Calculated properties

When ErY3Cu4Ge4 in P3m1 is calculated with r2SCAN+rVV10 (remark: 4f moments left out), the net spin moment is 0.0 μ_B/atom.
We ran DFT (PBEsol) on Sc3Nb4FeC8 in R-3m and found that its mass density is 6.22 g/cm³, its E_hull (compound itself excluded from the hull) is 163 meV/atom and its D(E_F) is 0.30 per eV per atom.
We ran r2SCAN+U+rVV10 on Fe7Te2I10 in No. 12 (remark: the magnetic order is undecided) and found that its net spin moment is 0.2 μ_B/atom.
We ran DFT (r2SCAN) on CoRu2 in No. 166 and found that its G-modulus is 125 GPa and its Young's modulus (Y) is 326 GPa.
When ZnScO in No. 143 is calculated with DFT (r2SCAN), the mass density is 5.02 g/cm³, the E_hull (compound itself excluded from the hull) is 83 meV/atom, the cohesive energy per atom is 5.00 eV atom⁻¹ and the D(E_F) is 0.29 per eV per atom.
We ran DFT (PBEsol) on MgNi2Pd9Te2 in No. 123 and found that its G-modulus is 46 GPa and its Young's modulus (Y) is 126 GPa.
When MgPtZn in No. 194 is calculated with a learned potential, on a structure that the potential relaxed and DFT didn't, the MLIP-relaxed volume (no DFT relaxation) is 15.53 A^3/atom, the E_f (MLIP energy and geometry, not DFT-relaxed) is -0.564 eV atom⁻¹ and the MLIP energy above competing phases (MLIP-relaxed structure, no DFT relaxation) is 62 meV/atom.
In experiments on PtO2 (phase not stated), the formation enthalpy is -134 kJ/mol, or -0.464 eV/atom (298 K). We ran DFT (r2SCAN) on rutile PtO2 in P42/mnm and found that its enthalpy of formation is -0.6 eV atom⁻¹.